Simulation summary

| compound | space group | method | computed band gap [eV] |
|---|---|---|---|
| tetragonal LiMgSb | P4/nmm, No. 129 | PBE+D3(BJ) | 0.00 |